{"formula": "β-Ga2O3 (C2/m) with Ta on 2.5% of the Ga sites (9.5×10²⁰ cm⁻³)", "case": "periodic array of neutral dopants, site beside 6 O, at the undoped r2SCAN lattice, no spin-orbit coupling", "xc": "TASK on r2SCAN geometries", "remark": "not checked against measurements", "mean energy of the minority-spin Ta d level in the conduction band (above the valence band edge) [eV]": 6.08, "bottom of the minority-spin Ta d level in the conduction band (above the valence band edge) [eV]": 5.69, "top of the minority-spin Ta d level in the conduction band (above the valence band edge) [eV]": 6.41, "occupancy f of the Ta-d level in the CB (minority spin) [%]": 0.0, "share on Ta of the minority-spin Ta d level in the conduction band [%]": 64}
{"formula": "monoclinic β-Ga2O3 (C2/m) with 8.33% of the Ga atoms replaced by Ta (3.2×10²¹ cm⁻³)", "case": "neutral impurity under periodic boundary conditions, site surrounded by 6 O, cell held at the undoped r2SCAN lattice, without spin-orbit coupling", "xc": "HSE06 on r2SCAN geometries", "remark": "not checked against measurements; dopant states pin the Fermi level, so the carrier count is an estimate", "mean energy of the minority-spin Ta d level in the conduction band (above the valence band edge) [eV]": 7.08, "bottom of the minority-spin Ta d level in the conduction band (above the valence band edge) [eV]": 6.56, "top of the minority-spin Ta d level in the conduction band (above the valence band edge) [eV]": 7.46, "occupancy f of the Ta-d level in the CB (minority spin) [%]": 0.0, "share on Ta of the minority-spin Ta d level in the conduction band [%]": 64}
{"formula": "β-Ga2O3 (C2/m) with Ta on 4.17% of the Ga sites (1.6×10²¹ cm⁻³)", "case": "periodic array of neutral dopants, site beside 6 O, at the undoped r2SCAN lattice, no spin-orbit coupling", "xc": "HSE06 on r2SCAN geometries", "remark": "not checked against measurements", "mean energy of the minority-spin Ta d level in the conduction band (above the valence band edge) [eV]": 6.50, "bottom of the minority-spin Ta d level in the conduction band (above the valence band edge) [eV]": 6.25, "top of the minority-spin Ta d level in the conduction band (above the valence band edge) [eV]": 6.83, "occupancy f of the Ta-d level in the CB (minority spin) [%]": 0.0, "share on Ta of the minority-spin Ta d level in the conduction band [%]": 60}